{"compound": "LuIrAl", "space_group": "No. 189", "method": "PET-OMat-S (machine-learned potential)", "C44 [GPa]": 52.97, "νH": 0.366, "polycrystalline longitudinal elastic wave velocity vl [km s⁻¹]": 3.842, "polycrystalline transverse sound velocity [km s⁻¹]": 1.766, "θD from elastic constants [K]": 224.2}
{"compound": "Ca7Bi3O2", "space_group": "No. 139", "system": "with the lattice vectors of Sr7Bi3O2", "method": "DFT-r2SCAN", "bulk modulus [GPa]": 17}